Calculated properties

PBEsol ΔSCF on r2SCAN+rVV10 geometries predicts that a surface Si atom (bonded to 3 N, and to O of the adsorbate; 0.5 Å above the adsorbate-free surface's top heavy atom) beside intact adsorbed acetic acid on pristine (10-10) facet of β-phase Si3N4 (coverage 0.76 per nm²) (remark: its lab check passed, but had no case like this; at best metastable, as a reacted form is lower; a bond of the surface opens) has an E_B(Si 2p3/2) (adsorbate-free surface E_vac = 0, calibrated to one experimental line) of 107.47 eV and a Si 2p3/2 BE shift from the substrate signal of 0.20 eV.